DFT results

Compound, System, Theory, Remark, Result
reaction HCl* → Cl* + H* on Al-terminated RuAl(100) precovered with 20.5 O per nm², in-plane cell area 1.07 nm², RPBE//rev-vdW-DF2, not checked against measurements; the surface itself rearranges; the layer rearranges into a lower form than its reference; an adsorbed state may be short-lived; the layer has a lower arrangement that the search missed; may include a further rebuilding of the surface, reaction energy for separately adsorbed reactants and products -0.75 eV
Al(111) with 3.6 I per nm² on its terrace, "etch step *AlI + *I → AlI2(g) (the Al is an adatom, and takes I from the terrace), 1.10 nm² cell", rev-vdW-DF2//r2SCAN+rVV10, not checked against measurements; another form of the site takes a further ligand with no barrier; other bonds change too; the open-shell product is less sure, ΔE_r for forming the separated products 2.20 eV
"O-covered TiN(111) (1 ML O in the sites the next N layer would occupy), 1/3 of the O carrying H", "reaction C5H13O2Si* + H* → C3H8 + C2H6O2Si* at a full inhibitor layer of trimethoxy(propyl)silane (bound by Si(nPr)(OMe)3 + H* → SiC5H13O2* + CH4O; 1.8 per nm²), A = 1.62 nm² per cell", rev-vdW-DF2//r2SCAN+rVV10, r2SCAN+rVV10 missed its lab check on layers' densities and losses; the gaseous product is hardly bound there, "E_rxn, adsorbed final state 1.70 eV"
splitting of chemisorbed Mo(OH) into a molybdenum adatom and adsorbed OH on Mo(321), -, rev-vdW-DF2, this method puts whole depositions too far uphill, reaction energy for separately adsorbed reactants and products -0.21 eV
bond-breaking step that turns adsorbed AlCl3F into adsorbed AlCl3 plus fluorine adatom on Al/Ir-terminated IrAl(110), -, r2SCAN+rVV10//rev-vdW-DF2, this method puts whole depositions too far uphill, reaction energy for separately adsorbed reactants and products 0.51 eV
amorphous SiO2 with 4.1×10¹⁴ OH/cm², "reaction [C2H3O2]* + HfCp2Me2 → Me* + [C2H3O2]Hf(C5H5)2Me (HfCp2Me2 = bis(cyclopentadienyl)dimethylhafnium) at a full inhibitor layer of acetic acid (bound by AcOH + OH* → C2H3O2* + H2O; 3.4 per nm²), less one molecule per cell,, A = 1.45 nm² per cell", optB88-vdW//r2SCAN+rVV10, not checked against measurements; one patch of a glass that a learned potential made; the slab has a lower form, "E(adsorbed products) − E(separated reactants) -2.22 eV; reaction energy including product desorption, relative to the separated reactants -0.86 eV"
CH2CHCH2* → CH2CHCH* + H* on Ru(0001), -, RPBE//rev-vdW-DF2, not checked against measurements, reaction energy for separately adsorbed reactants and products -0.26 eV
reaction tmeda* → CH3N(CH2)CH2CH2N(CH3)CH3* + H* on Al/Ni-terminated NiAl(110), tmeda: tetramethylethylenediamine, RPBE//rev-vdW-DF2, not checked against measurements, reaction energy for separately adsorbed reactants and products 0.63 eV
"amorphous SiBCN (hydrogen content 8 at.%, cell composition Si28B24N54C8H10)", "reaction B-N + H2O → B-OH + H-N of one molecule with one B-N bond, at one 1.45 Å bond chosen for a low-lying TS, where the attacked B has 3 N neighbors and the leaving N has 1 H and 2 B, at 104° and 118° to the bond", r2SCAN on r2SCAN+rVV10 geometries, the same calculation in r2SCAN+rVV10 missed its lab check on reaction energies; the glass is a bond-switching model; this glass's gap and easiest reactions may be those of defects; the attacked bond doesn't fully break, overall reaction energy from the free gas molecule and guest-free glass to the product (negative if downhill) -1.93 eV
surface reaction cyclo[CH(SiH)CHCHCHCH]* → cyclo[CH(Si)CHCHCHCH]* + H* over the Si-terminated (111) plane of CoSi2, -, RPBE//rev-vdW-DF2, not checked against measurements, reaction energy for separately adsorbed reactants and products -0.43 eV
amorphous Al2O3 with 7.2×10¹⁴ OH/cm², "reaction O-[C4H12NSi]* + MoCp2H2 → O-MoH(C5H5)2* + [C4H12NSi]H (MoCp2H2 = bis(cyclopentadienyl)dihydridomolybdenum) at a full inhibitor layer of bis(dimethylamino)dimethylsilane (bound by SiMe2(NMe2)2 + H* → SiC4H12N* + C2H7N; 1.8 per nm²), A = 1.11 nm² per cell", r2SCAN+rVV10, not checked against measurements; one patch of a glass that a learned potential made; the slab has a lower form, E(adsorbed products) − E(separated reactants) 1.46 eV
dissociation of adsorbed SiClI2 into SiClI* and I* on Si-terminated TaSi2(10-12), -, optB88-vdW//rev-vdW-DF2, not checked against measurements; the surface itself rearranges, reaction energy for separately adsorbed reactants and products -0.35 eV
the reaction Ir(acac)3* → Ir(CH3C(O)CHC(CH2)O)(acac)2* + H* on Si-terminated IrSi(011) (axes b < a < c), acac: acetylacetonate, rev-vdW-DF2, this method puts whole depositions too far uphill, reaction energy for separately adsorbed reactants and products -1.39 eV
reaction Al(CH3CH(CH2)CH3)(dmap)* → Al(dmap)* + CH3CH(CH2)CH3* on Al-terminated θ-CuAl2(001), dmap: 1-dimethylamino-2-propoxide, RPBE//rev-vdW-DF2, this method puts whole depositions too far uphill, reaction energy for separately adsorbed reactants and products 0.10 eV
reaction of NiCl* with H* forming Ni* and HCl* on Ni(111), -, optB88-vdW//rev-vdW-DF2, this method puts whole depositions too far uphill, reaction energy for separately adsorbed reactants and products 1.67 eV
non-crystalline Hf2Si2O5N2, "reaction Hf-N + HF → Hf-F + H-N of one molecule with one Hf-N bond, attack on Hf bonded to 5 O and 1 N at one representative 2 Å bond, leaving N bonded to 2 Si and 1 Hf, its other bonds at 100° and 139° to the attacked one", PBE0-D3(BJ) on r2SCAN+rVV10 geometries, the same calculation in r2SCAN+rVV10 missed its lab check on reaction energies; a learned potential made the glass; other bonds change too; the search is unsure in glasses with a metal; the molecule splits at another bond first; the attacked bond doesn't fully break, overall reaction energy from the free gas molecule and guest-free glass to the product (negative if downhill) -0.55 eV
SiClN(CH3)2* → N(CH3)2* + SiCl* on the Si-terminated TiSi(210) surface (b < c < a), -, optB88-vdW//rev-vdW-DF2, not checked against measurements, reaction energy for separately adsorbed reactants and products 0.54 eV
bare TiSi2(001) in the C54 phase, "reaction HfCp2Me2 → Hf(C5H5)Me2* + C5H5* (HfCp2Me2 = bis(cyclopentadienyl)dimethylhafnium), A = 1.57 nm² per cell", RPBE//r2SCAN+rVV10, not checked against measurements; other bonds change too; the slab has a lower form, E(adsorbed products) − E(separated reactants) -0.11 eV
the reaction AlBrI3* → AlBrI2* + I* on Al/Sc-terminated Al3Sc(111), -, r2SCAN+rVV10//rev-vdW-DF2, this method puts whole depositions too far uphill, reaction energy for separately adsorbed reactants and products -0.91 eV
non-crystalline Si3N4 with 4.3 surface NH2 and 4.3 surface NH per square nanometer, "reaction Ru(dmbd)(CO)3 → Ru(dmbd)(CO)2* + CO (Ru(dmbd)(CO)3 = tricarbonyl(2,3-dimethylbutadiene)ruthenium) at a full inhibitor layer of acetylacetone (enol) (bound by Hacac + NH2* → C5H7O2* + NH3; 3.4 per nm²), less one molecule per cell,, A = 1.16 nm² per cell", rev-vdW-DF2//r2SCAN+rVV10, not checked against measurements; a spectator ligand has slipped on or left its metal; its edge-sharing tetrahedra may be unusually reactive; one patch of a glass that a learned potential made; the slab has a lower form, "reaction energy including product desorption, relative to the separated reactants 2.30 eV"
otherwise Cl-covered Si(001)-2×1, "reaction CH3* + H* → CH4(g) (recombinative desorption) at the two atoms of one dimer (Ge-CH3 and Ge-H), 2.36 nm² cell", HSE06-D3(BJ)//r2SCAN+rVV10 with a ωB97M-V cluster correction, not checked against measurements, "E(separated products) − E(initial state) 1.38 eV; reaction energy (to the adsorbed products, before desorption) 1.11 eV; volatile by-product desorption energy 0.27 eV"
iodine abstraction by the Si-terminated NiSi2(111) surface (SiI3N(C(CH3)(NCH(CH3)2))(CH(CH3)2)* → SiI2N(C(CH3)(NCH(CH3)2))(CH(CH3)2)* + I*), -, rev-vdW-DF2, "not checked against measurements; a lower, chelated state may have been missed", reaction energy for separately adsorbed reactants and products -1.58 eV
CCHCHCCHCHC* → CCHCHCCHCC* + H* on Rh(211), -, RPBE//rev-vdW-DF2, not checked against measurements, reaction energy for separately adsorbed reactants and products 0.77 eV
amorphous HfO2 with 6.7 OH per nm², "reaction O-H* + HfCp2Me2 → O-Hf(C5H5)2Me* + CH4 (HfCp2Me2 = bis(cyclopentadienyl)dimethylhafnium) at a full inhibitor layer of acetylacetone (enol) (bound by Hacac + OH* → C5H7O2* + H2O; 3.3 per nm²), less one molecule per cell,, 1.19 nm² cell", r2SCAN+rVV10, not checked against measurements; one patch of a glass that a learned potential made; the separated products may be too high, "reaction energy including product desorption, relative to the separated reactants -0.25 eV"